compound & space group & case & theory & result \\
\hline
monoclinic LiSb$_{3}$O$_{8}$ & P2$_{1}$/c & - & DFT-HSE06 & theoretical minimum vertical band gap 3.114 eV \\
orthorhombic CaMgTa$_{4}$O$_{10}$ & Amm2 & - & DFT-HSE06 & theoretical minimum vertical band gap 1.542 eV \\
C26H8Cl2F14N2O4 & P-1 & - & evGW0@r2SCAN & theoretical minimum vertical band gap 3.981 eV \\
rhombohedral CaSnO$_{3}$ & R$\bar{3}$ & -3% biaxial strain in the (0001) plane & DFT-HSE06 & theoretical minimum vertical band gap 5.440 eV; total energy per atom referenced to zero strain 25.13 meV per atom; average in-plane normal stress (+ tensile, − compressive) -9.986 GPa \\
monoclinic C$_{24}$H$_{20}$O$_{4}$ & P2$_{1}$/c & at 4 GPa & HSE06+D3(BJ) & theoretical minimum vertical band gap 0.685 eV \\
orthorhombic BeHg$_{3}$Se$_{2}$Te$_{2}$ & Cmm2 & - & DFT-HSE06 & theoretical minimum vertical band gap 0.846 eV \\
monoclinic In$_{3}$GaSe$_{3}$S & Cm & -2% biaxial strain in the (100) plane & HSE06+D3 & theoretical minimum vertical band gap 1.908 eV; total energy per atom referenced to zero strain 6.872 meV per atom; average in-plane normal stress (+ tensile, − compressive) -2.056 GPa \\
Ga2AlAs3 & I-4m2 & -1.2% biaxial strain in the (001) plane & DFT-PBEsol & theoretical minimum vertical band gap 0.885 eV \\
orthorhombic Sn$_{5}$Se$_{2}$Te$_{3}$ & Immm & on the lattice of Pb5Se2Te3 & DFT-HSE06 & theoretical minimum vertical band gap 0.244 eV \\
tetragonal BaSrZn$_{2}$Cl$_{8}$ & I$\bar{4}$ & - & DFT-HSE06 & theoretical minimum vertical band gap 6.034 eV; median of the optical transition energies 10.89 eV \\
rhombohedral PbTaNbV$_{2}$O$_{11}$ & R3m & -2% biaxial strain in the (0001) plane & DFT-PBEsol & theoretical minimum vertical band gap 2.396 eV \\
tetragonal Sr$_{2}$SiO$_{4}$ & I4/mmm & - & DFT-HSE06 & theoretical minimum vertical band gap 6.261 eV \\